Computed values

When SnGe3O4 in P1 is calculated with DFT-HSE06 (remark: doubtful: it includes the strain energy of another functional's geometry), the excess enthalpy over a mechanical mixture of Pca21 GeO and Pca21 SnO is -7.657 meV per atom.